Relaxed structures from a DFT study of Ca on Al's site next to interstitial H in AlN (P63mc)

They can include metastable forms and reference structures, such as a clean host or a free molecule. Learned potentials proposed many of the starting structures, and made any amorphous part.

A periodic cell (Al79CaHN80, charge -2), relaxed in HSE06:
161
Lattice="-12.4285 0 0 6.2142 -5.3817 9.9579 -1.5536 13.4542 0" pbc="T T T"
Al -12.423 1.794 0.007
Al -9.316 1.793 0
Al -6.216 1.798 0.038
Al -3.097 1.808 0.038
Al -7.77 4.492 0
Al -4.663 4.486 0.004
Al -1.544 4.494 0.003
Al -12.424 7.184 0.001
Al -6.219 7.175 0.001
Al -3.105 7.17 0.001
Al -6.218 12.543 0.038
Al -12.422 12.555 0.004
Al -9.318 12.558 0.001
N -10.869 -0.897 1.896
N -7.767 -0.899 1.902
N -4.662 -0.93 1.942
N -1.561 -0.891 1.893
N -9.322 1.791 1.9
N -6.245 1.817 1.942
N -3.078 1.82 1.942
N 0.009 1.792 1.907
N -10.874 4.464 1.868
N -7.776 4.499 1.904
N -4.665 4.49 1.908
N -1.542 4.494 1.901
N -9.324 7.172 1.869
N -6.223 7.173 1.903
N -3.108 7.169 1.893
N 0.005 7.185 1.889
N -10.881 9.863 1.888
N -7.758 9.865 1.873
N -4.664 9.859 1.893
N -1.567 9.872 1.884
Al -4.661 0.901 2.434
Al -10.87 0.892 2.495
Al -7.775 0.892 2.504
Al -1.547 0.899 2.497
Al -9.322 3.585 2.488
Al -6.225 3.604 2.504
Al -3.1 3.607 2.501
Al 0.004 3.588 2.492
Al -10.869 6.261 2.458
Al -7.79 6.293 2.518
Al -4.665 6.284 2.497
Al -1.543 6.288 2.501
Al -9.311 8.968 2.459
Al -6.218 8.97 2.489
Al -3.114 8.964 2.478
Al -0.017 8.981 2.506
Al -7.774 11.647 2.501
Al -10.874 11.65 2.503
Al -4.656 11.651 2.498
Al -1.557 11.67 2.473
N 1.576 6.188 4.305
N -9.242 8.992 4.306
N -9.32 -1.808 4.378
N -6.213 -1.791 4.398
N -3.102 -1.795 4.398
N -0.014 -1.752 4.357
N -7.769 0.888 4.395
N -4.663 0.905 4.367
N -1.556 0.905 4.393
N 1.558 0.89 4.394
N -9.312 3.566 4.384
N -6.222 3.606 4.4
N -3.111 3.605 4.394
N -0.004 3.575 4.391
N -7.807 6.302 4.414
N -4.668 6.288 4.394
N -1.544 6.285 4.376
N -6.207 8.971 4.381
N -3.143 8.962 4.358
N -0.085 9.018 4.373
Al -1.621 9.908 4.949
Al -7.778 -0.915 4.99
Al -4.661 -0.888 4.964
Al -1.556 -0.885 4.985
Al 1.564 -0.922 4.976
Al -9.316 1.781 4.983
Al -6.214 1.798 4.961
Al -3.115 1.803 4.96
Al 0.001 1.786 4.98
Al -7.785 4.508 4.982
Al -4.663 4.498 4.979
Al -1.546 4.503 4.986
Al 1.56 4.462 4.973
Al -9.449 7.248 5.03
Al -6.238 7.18 4.98
Al -3.087 7.18 4.973
Al 0.105 7.177 5.005
Al 1.601 9.773 5.009
Al -7.756 9.867 4.977
Al -4.667 9.861 4.985
H 1.51 8.094 5.669
N -0.229 -3.447 6.785
N 3.405 -3.372 6.83
N -0.033 6.796 6.823
N -6.151 -3.591 6.877
N -3.144 -3.59 6.882
N -4.659 -0.894 6.87
N 1.554 -0.891 6.885
N -7.718 -0.823 6.884
N -1.581 -0.847 6.88
N -6.2 1.816 6.867
N -3.129 1.785 6.867
N 0.001 1.787 6.878
N 3.118 1.78 6.884
N -1.598 4.401 6.881
N 1.592 4.411 6.874
N -7.763 4.477 6.885
N -4.665 4.492 6.879
N -6.207 7.169 6.885
N -3.107 7.174 6.881
N -9.292 7.156 6.951
Ca 0.06 8.928 7.361
Al -6.213 -1.798 7.451
Al -3.106 -1.794 7.453
Al -0.037 -1.766 7.459
Al 3.164 -1.722 7.477
Al -7.742 0.927 7.469
Al -4.668 0.89 7.455
Al -1.566 0.919 7.461
Al 1.553 0.896 7.466
Al -6.209 3.596 7.46
Al -3.137 3.56 7.464
Al 0 3.584 7.454
Al 3.125 3.563 7.472
Al -1.585 6.192 7.47
Al 1.56 6.205 7.469
Al -7.755 6.27 7.48
Al -4.655 6.284 7.465
Al -9.266 8.997 7.473
Al -6.206 8.96 7.477
Al -3.136 8.99 7.458
N -4.656 -4.488 9.379
N -1.553 -4.484 9.373
N 4.671 -4.478 9.388
N -6.215 -1.798 9.359
N -3.102 -1.796 9.36
N -0.005 -1.786 9.375
N 3.113 -1.769 9.39
N -4.666 0.892 9.357
N -1.556 0.903 9.361
N 1.551 0.901 9.37
N 4.669 0.909 9.37
N -6.214 3.59 9.359
N -3.119 3.581 9.364
N 0 3.582 9.359
N 3.111 3.58 9.371
N -7.757 6.274 9.382
N -4.658 6.279 9.366
N -1.566 6.267 9.379
N 1.553 6.264 9.383
N 1.559 -4.485 9.628
Al -4.661 -0.907 9.938
Al -3.111 1.789 9.946
Al -1.555 4.479 9.946
Al 3.103 7.177 9.944
Al -4.665 4.487 9.957
Al 1.553 4.477 9.957
Al 4.661 4.483 9.956

A periodic cell (Al79CaHN80, charge +1, net moment 1 μB), relaxed in HSE06:
161
Lattice="-12.4285 0 0 6.2142 -5.3817 9.9579 -1.5536 13.4542 0" pbc="T T T"
Al -12.42 1.797 0.016
Al -9.321 1.799 0.013
Al -10.87 4.482 0.004
Al -7.775 4.489 0.016
Al -4.661 4.487 0.027
Al -1.539 4.486 0.015
Al -12.422 7.175 0.008
Al -6.212 7.171 0
Al -10.873 9.864 0.012
Al -1.55 9.862 0.008
Al -3.116 12.547 0.008
Al -9.305 12.552 0.005
Al -6.211 12.557 0.026
Al -6.212 1.796 0.059
Al -3.104 1.795 0.063
N -10.873 -0.885 1.887
N -7.756 -0.889 1.9
N -4.659 -0.917 1.93
N -1.56 -0.891 1.901
N -9.32 1.794 1.905
N -6.23 1.81 1.942
N -3.085 1.808 1.944
N 0.005 1.794 1.908
N -10.871 4.475 1.898
N -7.766 4.484 1.907
N -4.659 4.481 1.914
N -1.548 4.479 1.902
N -9.314 7.163 1.89
N -6.211 7.168 1.899
N -3.109 7.162 1.89
N 0.003 7.173 1.914
N -10.876 9.864 1.932
N -7.76 9.863 1.894
N -4.662 9.864 1.892
N -1.551 9.865 1.925
Al -10.871 0.904 2.493
Al -7.769 0.904 2.502
Al -4.659 0.896 2.47
Al -1.546 0.901 2.506
Al -9.318 3.587 2.497
Al -6.216 3.595 2.515
Al -3.101 3.594 2.513
Al 0.004 3.588 2.499
Al -10.863 6.267 2.479
Al -7.763 6.275 2.493
Al -4.661 6.275 2.496
Al -1.559 6.269 2.482
Al -9.299 8.952 2.458
Al -6.21 8.962 2.477
Al -3.124 8.953 2.456
Al -0.004 8.956 2.494
Al -10.87 11.685 2.459
Al -7.764 11.654 2.492
Al -4.66 11.654 2.492
Al -1.554 11.682 2.458
N -9.316 -1.763 4.354
N -6.218 -1.801 4.397
N -3.102 -1.799 4.393
N -0.002 -1.762 4.354
N -7.764 0.91 4.396
N -4.66 0.895 4.385
N -1.551 0.905 4.399
N 1.558 0.903 4.395
N -9.313 3.584 4.393
N -6.21 3.596 4.406
N -3.111 3.59 4.403
N 0.003 3.59 4.397
N -7.762 6.274 4.395
N -4.66 6.276 4.396
N -1.571 6.263 4.369
N 1.575 6.263 4.367
N -9.295 8.952 4.353
N -6.206 8.957 4.379
N -3.132 8.952 4.352
N -0.011 8.968 4.464
Al -10.839 9.884 4.804
Al -1.614 9.898 4.83
Al -7.755 -0.868 4.961
Al -4.659 -0.893 4.969
Al -1.562 -0.881 4.965
Al 1.556 -0.888 4.958
Al -9.316 1.798 4.985
Al -6.203 1.801 4.976
Al -3.113 1.796 4.976
Al 0.001 1.798 4.982
Al -7.764 4.481 4.987
Al -4.658 4.486 4.991
Al -1.557 4.475 4.99
Al 1.563 4.474 4.985
Al 0.001 7.094 4.966
Al -9.317 7.164 4.969
Al -6.21 7.168 4.98
Al -3.106 7.165 4.971
Al -7.742 9.854 4.954
Al -4.667 9.863 4.961
H -8.116 -2.902 6.416
N -0.335 -3.387 6.743
N 3.463 -3.382 6.721
N 0.006 6.948 6.806
N -6.179 -3.586 6.871
N -3.127 -3.58 6.866
N -7.734 -0.863 6.876
N -4.654 -0.891 6.874
N -1.582 -0.862 6.867
N 1.549 -0.907 6.875
N -6.2 1.806 6.881
N -3.119 1.793 6.88
N 0.002 1.784 6.88
N 3.12 1.778 6.887
N -1.573 4.438 6.887
N 1.581 4.432 6.882
N -7.761 4.475 6.889
N -4.659 4.486 6.891
N -9.321 7.159 6.88
N -6.21 7.171 6.888
N -3.096 7.173 6.881
Ca 0.019 9.058 7.326
Al -6.182 -1.78 7.478
Al -3.115 -1.784 7.468
Al -0.043 -1.666 7.51
Al 3.132 -1.653 7.523
Al -7.739 0.922 7.473
Al -4.66 0.899 7.47
Al -1.567 0.928 7.47
Al 1.555 0.916 7.47
Al -6.206 3.59 7.478
Al -3.119 3.576 7.479
Al 0.003 3.58 7.466
Al 3.123 3.568 7.479
Al -1.546 6.224 7.469
Al 1.554 6.217 7.468
Al -7.76 6.257 7.475
Al -4.657 6.267 7.477
Al -9.205 8.901 7.518
Al -3.212 8.929 7.505
Al -6.208 8.961 7.472
N -4.657 -4.481 9.366
N -1.548 -4.482 9.376
N 4.662 -4.486 9.38
N -6.209 -1.798 9.37
N -3.102 -1.796 9.366
N 0.001 -1.792 9.377
N 3.109 -1.792 9.381
N -4.661 0.892 9.372
N -1.551 0.893 9.366
N 1.555 0.887 9.365
N 4.67 0.894 9.373
N -6.21 3.588 9.384
N -3.111 3.584 9.383
N 0.003 3.58 9.366
N 3.115 3.58 9.381
N -7.768 6.277 9.377
N -4.654 6.279 9.38
N -1.549 6.274 9.371
N 1.555 6.272 9.37
N 1.557 -4.471 9.555
Al -3.105 1.787 9.955
Al 3.11 1.784 9.955
Al -1.547 4.481 9.953
Al 1.553 4.48 9.953
Al -6.211 7.179 9.951

A periodic cell (Al79CaHN80), relaxed in HSE06:
161
Lattice="-12.4285 0 0 6.2142 -5.3817 9.9579 -1.5536 13.4542 0" pbc="T T T"
Al -12.425 1.798 0.012
Al -6.22 1.801 0.037
Al -4.676 4.486 0.01
Al -1.547 4.489 0.006
Al -12.429 7.18 0.002
Al -10.881 9.87 0.006
Al -1.555 9.865 0.002
Al -3.121 12.548 0.007
Al -6.216 12.552 0.038
Al -3.105 1.8 0.074
N -10.881 -0.886 1.884
N -7.76 -0.888 1.892
N -4.66 -0.926 1.94
N -1.561 -0.892 1.899
N -9.328 1.797 1.896
N -6.238 1.815 1.937
N -0.001 1.797 1.904
N -10.879 4.479 1.891
N -7.773 4.49 1.898
N -4.662 4.486 1.905
N -1.553 4.484 1.895
N -9.321 7.168 1.884
N -6.215 7.173 1.894
N -3.112 7.17 1.885
N -0.003 7.178 1.905
N -10.882 9.867 1.923
N -7.763 9.864 1.889
N -4.66 9.864 1.89
N -1.554 9.867 1.904
N -3.08 1.814 1.952
Al -4.664 0.898 2.45
Al -10.877 0.903 2.488
Al -7.775 0.908 2.49
Al -1.547 0.898 2.511
Al -9.323 3.589 2.485
Al -6.221 3.599 2.501
Al -3.106 3.601 2.511
Al -0.002 3.591 2.493
Al -10.87 6.272 2.473
Al -7.768 6.279 2.485
Al -4.662 6.28 2.49
Al -1.564 6.275 2.478
Al -9.306 8.957 2.453
Al -6.209 8.967 2.476
Al -3.116 8.962 2.473
Al -0.015 8.964 2.503
Al -10.876 11.687 2.453
Al -7.772 11.654 2.491
Al -4.658 11.651 2.501
Al -1.557 11.671 2.475
N -9.32 -1.759 4.347
N -9.297 8.957 4.347
N -6.224 -1.799 4.396
N -3.102 -1.798 4.398
N -0.003 -1.767 4.359
N -7.77 0.913 4.387
N -4.664 0.898 4.375
N -1.553 0.903 4.4
N 1.552 0.905 4.389
N -9.318 3.586 4.384
N -6.214 3.601 4.397
N -3.115 3.595 4.4
N -0.004 3.593 4.391
N -7.766 6.279 4.388
N -4.664 6.281 4.389
N -1.577 6.264 4.361
N 1.572 6.264 4.358
N -6.206 8.963 4.375
N -3.126 8.957 4.357
N -0.01 8.965 4.443
Al -10.851 9.884 4.802
Al -7.762 -0.866 4.956
Al -4.659 -0.891 4.965
Al -1.556 -0.888 4.985
Al 1.546 -0.89 4.962
Al -9.323 1.799 4.978
Al -6.207 1.804 4.964
Al -3.117 1.797 4.971
Al -0.004 1.799 4.981
Al -7.77 4.485 4.977
Al -4.662 4.493 4.986
Al -1.562 4.482 4.989
Al 1.557 4.478 4.978
Al -0.006 7.106 4.96
Al -9.324 7.169 4.961
Al -6.213 7.173 4.976
Al -3.108 7.177 4.976
Al -7.742 9.856 4.953
Al -4.659 9.863 4.98
Al -1.615 9.899 4.961
H -8.101 -2.885 6.397
N 3.482 -3.366 6.705
N -0.217 -3.45 6.792
N 0.004 6.913 6.79
N -6.179 -3.584 6.868
N -3.145 -3.584 6.875
N -7.737 -0.857 6.872
N -4.659 -0.886 6.87
N 1.541 -0.896 6.873
N -1.587 -0.844 6.878
N -6.205 1.811 6.871
N -3.126 1.801 6.876
N -0.004 1.793 6.878
N 3.113 1.778 6.879
N -1.582 4.439 6.884
N 1.581 4.426 6.874
N -7.768 4.478 6.879
N -4.667 4.495 6.885
N -9.33 7.164 6.874
N -6.221 7.173 6.881
N -3.106 7.18 6.88
Ca 0.09 9.019 7.374
Al -6.184 -1.778 7.471
Al -3.109 -1.788 7.456
Al -0.06 -1.759 7.463
Al 3.118 -1.651 7.509
Al -7.745 0.926 7.465
Al -4.663 0.902 7.462
Al -1.571 0.924 7.465
Al 1.542 0.908 7.464
Al -6.21 3.596 7.468
Al -3.127 3.581 7.473
Al -0.004 3.585 7.461
Al 3.119 3.565 7.472
Al -1.557 6.235 7.459
Al 1.548 6.208 7.46
Al -7.766 6.262 7.466
Al -4.657 6.284 7.471
Al -9.202 8.909 7.51
Al -6.202 8.966 7.47
Al -3.138 8.993 7.459
N -4.668 -4.482 9.367
N -1.557 -4.477 9.368
N 4.655 -4.484 9.375
N -6.216 -1.795 9.365
N -3.111 -1.791 9.361
N -0.007 -1.786 9.37
N 3.104 -1.792 9.374
N -4.668 0.897 9.366
N -1.558 0.904 9.365
N 1.551 0.893 9.362
N 4.664 0.898 9.366
N -6.216 3.591 9.372
N -3.118 3.59 9.378
N -0.001 3.586 9.363
N 3.111 3.582 9.37
N -7.775 6.279 9.367
N -4.662 6.282 9.375
N -1.553 6.278 9.368
N 1.551 6.272 9.366
N 1.561 -4.478 9.61
Al -3.111 1.792 9.949
Al -1.553 4.487 9.947
Al -6.219 7.18 9.948
Al -3.098 7.185 9.946
Al -3.108 -3.584 9.954
Al -4.66 -0.897 9.953
Al -1.56 -0.891 9.955
Al -0.003 1.794 9.952
Al 3.104 1.789 9.951
Al 1.552 4.481 9.952

A periodic cell (Al79CaHN80), relaxed in HSE06:
161
Lattice="-12.4285 0 0 6.2142 -5.3817 9.9579 -1.5536 13.4542 0" pbc="T T T"
Al -12.423 1.792 -0.001
Al -4.651 9.851 0.009
Al -3.1 12.563 0.002
Al -6.241 1.817 0.109
Al -3.079 1.805 0.085
Al -6.195 12.542 0.095
N -10.864 -0.894 1.881
N -7.749 -0.894 1.892
N -1.556 -0.894 1.895
N -9.317 1.79 1.896
N 0.012 1.791 1.899
N -10.866 4.473 1.879
N -7.764 4.493 1.893
N -4.656 4.483 1.9
N -1.544 4.48 1.884
N -9.308 7.179 1.874
N -6.208 7.177 1.891
N -3.109 7.169 1.875
N 0.008 7.18 1.911
N -10.87 9.87 1.894
N -7.763 9.868 1.883
N -4.657 9.862 1.893
N -1.549 9.868 1.894
N -4.652 -0.947 1.972
N -6.251 1.822 1.981
N -3.062 1.818 1.969
Al -4.654 0.898 2.434
Al -10.847 6.265 2.442
Al -1.564 6.268 2.443
Al -10.867 0.896 2.485
Al -7.777 0.894 2.516
Al -1.534 0.897 2.511
Al -9.31 3.583 2.478
Al -6.215 3.609 2.516
Al -3.097 3.602 2.507
Al 0.008 3.584 2.476
Al -7.761 6.283 2.478
Al -4.658 6.279 2.48
Al -9.313 8.967 2.469
Al -6.213 8.97 2.483
Al -3.109 8.961 2.464
Al 0.004 8.984 2.491
Al -7.77 11.646 2.517
Al -4.643 11.645 2.518
Al -10.866 11.67 2.473
Al -1.547 11.674 2.466
N 0.002 -1.761 4.345
N -1.58 6.256 4.341
N 1.587 6.252 4.331
N -3.133 8.957 4.343
N -9.318 -1.779 4.361
N -6.221 -1.804 4.407
N -3.095 -1.799 4.407
N -7.766 0.891 4.404
N -4.656 0.897 4.371
N -1.543 0.903 4.399
N 1.562 0.9 4.387
N -9.303 3.577 4.379
N -6.205 3.603 4.407
N -3.105 3.6 4.401
N 0.008 3.589 4.38
N -7.759 6.276 4.382
N -4.658 6.284 4.383
N -9.31 8.954 4.357
N -6.219 8.968 4.377
N -0.012 8.963 4.417
Al -0.006 7.109 4.788
Al -1.615 9.905 4.935
Al -7.768 -0.899 4.989
Al -4.659 -0.891 4.966
Al -1.55 -0.888 4.985
Al 1.555 -0.9 4.967
Al -9.313 1.786 4.98
Al -6.202 1.794 4.963
Al -3.11 1.795 4.961
Al 0.009 1.791 4.975
Al -7.761 4.485 4.979
Al -4.654 4.496 4.982
Al -1.548 4.476 4.965
Al 1.573 4.466 4.958
Al -9.311 7.17 4.954
Al -6.21 7.18 4.969
Al -3.106 7.186 4.953
Al -7.77 9.857 4.983
Al -4.668 9.863 4.979
Al 1.586 9.884 4.958
H 0.797 7.689 6.585
N -0.308 -3.396 6.743
N 0.116 6.937 6.715
N 3.286 -3.502 6.797
N -6.192 -3.596 6.878
N -3.18 -3.58 6.873
N -7.742 -0.867 6.883
N -4.667 -0.882 6.871
N 1.55 -0.91 6.874
N -1.601 -0.822 6.877
N -6.201 1.812 6.871
N -3.114 1.823 6.87
N 0.008 1.791 6.874
N 3.123 1.77 6.88
N 1.598 4.404 6.863
N -7.758 4.483 6.88
N -4.646 4.507 6.88
N -1.53 4.491 6.869
N -9.325 7.16 6.872
N -6.203 7.173 6.874
N -3.07 7.201 6.866
Al -0.073 -1.726 7.448
Al -3.182 9.022 7.449
Al -6.207 -1.798 7.454
Al -3.119 -1.782 7.45
Al 3.148 -1.778 7.452
Al -7.741 0.904 7.464
Al -4.656 0.907 7.457
Al -1.567 0.936 7.461
Al 1.56 0.884 7.46
Al 3.144 3.545 7.468
Al -6.195 3.597 7.46
Al -3.101 3.602 7.457
Al 0.018 3.57 7.461
Al 1.66 6.129 7.503
Al -7.75 6.276 7.462
Al -4.641 6.294 7.462
Al -1.554 6.261 7.458
Al -6.23 8.965 7.473
Al 3.134 8.985 7.467
Ca -0.137 9.107 7.575
N -1.517 6.299 9.344
N -4.657 -4.487 9.369
N -1.542 -4.471 9.362
N 4.662 -4.485 9.374
N -6.208 -1.799 9.359
N -3.101 -1.793 9.357
N 0 -1.799 9.364
N 3.112 -1.803 9.365
N -4.654 0.903 9.365
N -1.547 0.908 9.361
N 1.557 0.89 9.36
N 4.675 0.9 9.369
N -6.201 3.595 9.364
N -3.094 3.603 9.357
N 0.011 3.588 9.359
N 3.12 3.583 9.366
N -7.761 6.281 9.362
N -4.639 6.29 9.36
N 1.559 6.267 9.37
N 1.553 -4.48 9.751
Al -4.655 -0.9 9.938
Al -1.552 -0.89 9.948
Al 4.668 -0.903 9.942
Al -3.097 1.804 9.939
Al 3.111 1.784 9.941
Al -4.649 4.495 9.95
Al -1.538 4.492 9.946
Al -6.202 7.179 9.948
Al -3.105 -3.584 9.954
Al 1.558 -0.907 9.951
Al -6.204 1.801 9.954
Al 0.008 1.791 9.95
Al 4.672 4.486 9.952
Al -3.085 7.192 9.95

A periodic cell (Al79CaHN80, charge -1, net moment 1 μB), relaxed in HSE06:
161
Lattice="-12.4285 0 0 6.2142 -5.3817 9.9579 -1.5536 13.4542 0" pbc="T T T"
Al -12.422 1.793 0.008
Al -9.316 1.793 0.007
Al -7.77 4.489 0
Al -4.666 4.482 0.007
Al -1.547 4.49 0.002
Al -12.423 7.185 0.012
Al -6.215 7.177 0.001
Al -3.11 7.173 0.002
Al -10.878 9.869 0.005
Al -4.662 9.864 0.001
Al -1.551 9.866 0.01
Al -6.21 12.547 0.046
Al -3.116 12.556 0.001
Al -6.222 1.801 0.054
Al -3.098 1.801 0.063
N -10.881 -0.889 1.882
N -7.76 -0.895 1.888
N -4.651 -0.93 1.937
N -1.559 -0.894 1.899
N -9.321 1.79 1.907
N 0.005 1.795 1.908
N -10.873 4.476 1.895
N -7.77 4.489 1.903
N -4.663 4.486 1.91
N -1.548 4.487 1.898
N -9.319 7.163 1.878
N -6.216 7.177 1.902
N -3.113 7.171 1.893
N 0.004 7.182 1.914
N -10.88 9.865 1.906
N -7.769 9.862 1.884
N -4.664 9.862 1.897
N -1.55 9.864 1.912
N -6.244 1.811 1.952
N -3.075 1.815 1.953
Al -4.659 0.896 2.444
Al -10.873 0.897 2.493
Al -7.774 0.888 2.515
Al -1.544 0.897 2.509
Al -9.318 3.583 2.493
Al -6.22 3.596 2.509
Al -3.102 3.601 2.508
Al 0.001 3.588 2.493
Al -10.865 6.269 2.477
Al -7.769 6.279 2.491
Al -4.665 6.281 2.495
Al -1.56 6.278 2.479
Al -9.314 8.955 2.46
Al -6.222 8.973 2.497
Al -3.116 8.963 2.48
Al 0.001 8.972 2.529
Al -10.878 11.676 2.462
Al -7.765 11.653 2.489
Al -4.654 11.65 2.507
Al -1.554 11.671 2.479
N -9.352 -1.755 4.332
N -9.308 8.922 4.331
N -6.184 -1.779 4.367
N -3.094 -1.797 4.403
N -0.006 -1.764 4.36
N -7.768 0.876 4.409
N -4.657 0.902 4.374
N -1.551 0.903 4.402
N 1.552 0.906 4.394
N -9.313 3.575 4.39
N -6.214 3.592 4.404
N -3.113 3.598 4.4
N -0.002 3.59 4.393
N -7.765 6.27 4.392
N -4.669 6.284 4.394
N -1.577 6.266 4.361
N 1.575 6.252 4.359
N -6.234 8.977 4.392
N -3.133 8.959 4.362
N 0.002 8.97 4.454
Al 1.615 9.904 4.918
Al -7.762 -0.944 5.001
Al -4.651 -0.888 4.966
Al -1.553 -0.89 4.992
Al 1.546 -0.894 4.971
Al -9.313 1.78 4.987
Al -6.212 1.785 4.969
Al -3.114 1.797 4.97
Al 0 1.797 4.985
Al -7.768 4.48 4.985
Al -4.664 4.492 4.986
Al -1.558 4.484 4.988
Al 1.561 4.471 4.982
Al 0.002 7.112 4.958
Al -9.324 7.165 4.969
Al -6.222 7.185 4.982
Al -3.107 7.179 4.976
Al -7.807 9.89 4.995
Al -4.674 9.862 4.986
Al -1.607 9.9 4.961
H -7.863 -2.743 5.854
N -0.244 -3.436 6.784
N 3.384 -3.424 6.789
N 0.004 6.874 6.78
N -6.151 -3.6 6.91
N -3.149 -3.587 6.882
N -4.662 -0.891 6.874
N 1.554 -0.899 6.882
N -7.732 -0.826 6.917
N -1.586 -0.842 6.886
N -6.202 1.816 6.878
N -3.126 1.795 6.877
N 0.002 1.79 6.882
N 3.115 1.785 6.89
N -1.582 4.426 6.883
N 1.587 4.423 6.878
N -7.766 4.482 6.885
N -4.663 4.493 6.885
N -9.325 7.173 6.88
N -6.213 7.166 6.887
N -3.101 7.178 6.881
Ca 0.014 8.971 7.405
Al -6.204 -1.792 7.472
Al -3.111 -1.791 7.46
Al -0.049 -1.757 7.464
Al 3.149 -1.724 7.488
Al -7.746 0.933 7.482
Al -4.667 0.895 7.464
Al -1.567 0.923 7.468
Al 1.553 0.896 7.469
Al -6.209 3.598 7.469
Al -3.128 3.573 7.471
Al 0.002 3.582 7.462
Al 3.123 3.567 7.478
Al -1.556 6.219 7.457
Al 1.559 6.212 7.457
Al -7.77 6.274 7.47
Al -4.654 6.282 7.469
Al -9.249 8.97 7.487
Al -6.198 8.957 7.485
Al -3.147 8.997 7.459
N -4.655 -4.487 9.383
N -1.553 -4.479 9.37
N 4.663 -4.483 9.383
N -6.211 -1.795 9.375
N -3.106 -1.794 9.368
N -0.004 -1.789 9.377
N 3.11 -1.788 9.384
N -4.666 0.896 9.369
N -1.554 0.904 9.368
N 1.553 0.896 9.371
N 4.668 0.911 9.385
N -6.214 3.592 9.371
N -3.116 3.585 9.373
N 0.002 3.585 9.364
N 3.113 3.585 9.379
N -7.771 6.277 9.372
N -4.658 6.279 9.371
N -1.549 6.274 9.365
N 1.555 6.271 9.366
N 1.557 -4.481 9.645
Al -3.109 1.79 9.949
Al -1.553 4.483 9.949
Al -3.096 7.182 9.948
Al -4.658 -0.901 9.956
Al -6.215 7.176 9.952

A periodic cell (Al79CaHN80, charge -1, net moment 1 μB), relaxed in HSE06:
161
Lattice="-12.4285 0 0 6.2142 -5.3817 9.9579 -1.5536 13.4542 0" pbc="T T T"
Al -12.425 1.793 0.002
Al -12.424 7.181 0
Al -10.876 9.868 -0.001
Al -1.55 9.864 0
Al -6.224 1.802 0.055
Al -3.095 1.802 0.055
Al -6.213 12.54 0.056
N -10.872 -0.893 1.888
N -7.761 -0.895 1.896
N -1.56 -0.893 1.893
N -9.323 1.793 1.898
N -3.074 1.815 1.949
N 0.007 1.793 1.902
N -10.874 4.474 1.882
N -7.771 4.492 1.898
N -4.661 4.485 1.902
N -1.546 4.486 1.892
N -9.319 7.171 1.878
N -6.215 7.173 1.895
N -3.11 7.169 1.884
N 0.004 7.181 1.899
N -10.878 9.866 1.899
N -7.765 9.861 1.885
N -4.661 9.86 1.89
N -1.555 9.867 1.896
N -4.66 -0.938 1.951
N -6.247 1.816 1.95
Al -4.66 0.897 2.433
Al -10.872 0.897 2.489
Al -7.776 0.895 2.504
Al -1.543 0.897 2.503
Al -9.32 3.586 2.485
Al -6.22 3.601 2.504
Al -3.101 3.601 2.502
Al 0.002 3.588 2.487
Al -10.866 6.269 2.464
Al -7.772 6.283 2.49
Al -4.661 6.279 2.487
Al -1.555 6.278 2.476
Al -9.315 8.962 2.465
Al -6.214 8.968 2.484
Al -3.113 8.961 2.472
Al -0.005 8.974 2.506
Al -7.774 11.647 2.504
Al -4.653 11.648 2.504
Al -10.873 11.667 2.477
Al -1.555 11.67 2.471
N 1.578 6.242 4.339
N -9.286 8.963 4.34
N -9.321 -1.776 4.36
N -6.221 -1.8 4.4
N -3.099 -1.799 4.4
N -0.005 -1.761 4.354
N -7.769 0.895 4.396
N -4.662 0.897 4.367
N -1.551 0.902 4.396
N 1.556 0.9 4.39
N -9.313 3.578 4.383
N -6.214 3.6 4.399
N -3.111 3.597 4.395
N 0 3.587 4.388
N -7.772 6.281 4.391
N -4.663 6.281 4.387
N -1.568 6.268 4.358
N -6.213 8.966 4.379
N -3.133 8.957 4.353
N -0.031 8.986 4.41
Al -7.771 -0.898 4.987
Al -4.661 -0.893 4.964
Al -1.553 -0.889 4.986
Al 1.554 -0.903 4.97
Al -9.318 1.789 4.981
Al -6.209 1.795 4.961
Al -3.115 1.795 4.962
Al 0.001 1.793 4.98
Al -7.77 4.489 4.979
Al -4.66 4.492 4.981
Al -1.554 4.486 4.982
Al 1.561 4.472 4.976
Al 0.018 7.128 4.955
Al -9.34 7.184 4.977
Al -6.217 7.177 4.976
Al -3.101 7.178 4.969
Al -7.762 9.861 4.981
Al -4.665 9.86 4.982
Al -1.613 9.903 4.952
Al 1.599 9.875 4.958
H 1.465 8.119 5.912
N -0.25 -3.437 6.776
N 3.375 -3.422 6.79
N -0.004 6.847 6.785
N -6.161 -3.592 6.876
N -3.153 -3.588 6.877
N -4.662 -0.892 6.869
N 1.553 -0.9 6.877
N -7.731 -0.844 6.882
N -1.586 -0.842 6.879
N -6.203 1.81 6.869
N -3.126 1.793 6.869
N 0.002 1.789 6.877
N 3.117 1.779 6.881
N -1.583 4.422 6.879
N 1.59 4.418 6.874
N -7.762 4.478 6.881
N -4.662 4.492 6.88
N -9.302 7.161 6.899
N -6.208 7.168 6.88
N -3.101 7.178 6.877
Ca -0.001 8.963 7.428
Al -6.209 -1.797 7.453
Al -3.111 -1.791 7.453
Al -0.048 -1.758 7.457
Al 3.152 -1.743 7.465
Al -7.746 0.918 7.467
Al -4.665 0.893 7.457
Al -1.567 0.922 7.462
Al 1.554 0.892 7.463
Al -6.207 3.593 7.463
Al -3.128 3.569 7.466
Al 0.004 3.58 7.457
Al 3.127 3.562 7.471
Al -1.572 6.211 7.462
Al 1.568 6.203 7.462
Al -7.753 6.267 7.473
Al -4.652 6.282 7.466
Al -9.263 8.991 7.466
Al -6.21 8.96 7.475
Al -3.151 8.996 7.456
N -4.659 -4.488 9.374
N -1.553 -4.481 9.369
N 4.665 -4.482 9.374
N -6.213 -1.798 9.36
N -3.106 -1.795 9.36
N -0.004 -1.791 9.37
N 3.111 -1.788 9.374
N -4.664 0.895 9.362
N -1.555 0.904 9.363
N 1.553 0.895 9.364
N 4.669 0.903 9.369
N -6.212 3.59 9.364
N -3.114 3.585 9.367
N 0.002 3.585 9.361
N 3.114 3.582 9.37
N -7.764 6.275 9.372
N -4.656 6.28 9.367
N -1.553 6.273 9.369
N 1.554 6.269 9.369
N 1.555 -4.486 9.666
Al -4.661 -0.903 9.943
Al -3.109 1.791 9.947
Al -1.553 4.481 9.949
Al 3.102 7.177 9.949
Al -3.105 -3.588 9.956
Al -1.555 -0.892 9.952
Al 1.552 -0.902 9.955
Al 4.667 -0.896 9.952
Al 0 1.792 9.952
Al 3.108 1.787 9.95
Al 1.555 4.479 9.954
Al -6.21 7.176 9.954
Al -3.098 7.181 9.952
